DFT results

Task: estimate the WC result for α-quartz silicon dioxide in P3₂21, #154 (-2% uniaxial deformation along [0001]).
Answer: E(ε) − E(0) 1.674 meV atom⁻¹ and σ (uniaxial, tension positive) -1.859 GPa

Task: estimate the PBE+D3(BJ) result for NbMo3S8 in Pmm2.
Answer: calculated electronic band gap 0.00 eV

Task: estimate the PET-OMAD-S+D3(BJ) (machine-learned potential) result for Hf2SnPtS8 in P2/m (-1.6% uniaxial strain along [100]).
Answer: cell volume per atom 19.5 Å3/atom

Q: What does PET-OMAD-S (machine-learned potential) give for a sheet of PbSe?
A: The in-plane ⟨Y_2D⟩ is 44.11 N/m.

Q: What does GFN1-xTB (tight binding) give for wurtzite indium(III) phosphide in P6₃mc, #186 (+4.5% uniaxial deformation along [0001])?
A: The E(ε) − E(0) is 16.68 meV atom⁻¹ and the σ (uniaxial, tension positive) is 4.476 GPa.

Q: What does SCAN give for RuSi₂ in P6/mmm, #191?
A: The density of states within about 0.2 eV of the Fermi energy is 0.538 states/eV per atom.

Task: estimate the DFT (PBE) result for KLaTe₂ in R3̄m, #166 (+1% uniaxial deformation along [11̄00]).
Answer: E(ε) − E(0) 0.445 meV atom⁻¹ and σ (uniaxial, tension positive) 0.372 GPa

Q: What does vdW-DF-cx give for ordered ZnS₀.₅Te₀.₅ in R3m, #160 (+2.25% uniaxial deformation along [0001])?
A: The E(ε) − E(0) is 3.272 meV atom⁻¹ and the σ (uniaxial, tension positive) is 2.094 GPa.

Q: What does DFT (PBEsol) give for Na₄TeO₅ in P1̄, #2 (under biaxial strain of +2.4% in the (001) plane)?
A: The E(ε) − E(0) is 4.725 meV atom⁻¹ and the average in-plane normal stress (+ tensile, − compressive) is 2.603 GPa.

Task: estimate the r2SCAN+D3(BJ) result for BeZnO₂ in P3m1, #156.
Answer: ΔH_f -2.14 eV atom⁻¹

Task: estimate the DFT (PBEsol) result for B2 ScRu in Pm-3m (+3% uniaxial strain along [110]).
Answer: density of states within about 0.2 eV of the Fermi energy 0.913 states/eV per atom, average band velocity magnitude at E_F 5.172 10⁵ m/s, E(ε) − E(0) 6.375 meV atom⁻¹ and σ (uniaxial, tension positive) 4.282 GPa

Task: estimate the DFT (PBEsol) result for ordered SrZr₀.₅Ti₀.₅O₃ in I4/m, #87 (-0.5% uniaxial deformation along [001]).
Answer: lowest optical phonon frequency at Γ (imaginary shown as negative) -49.71 cm-1, mean high-frequency relative permittivity 5.366, static refractive index n(0) averaged over directions 2.317 and birefringence Δn (n_e − n_o) 0.024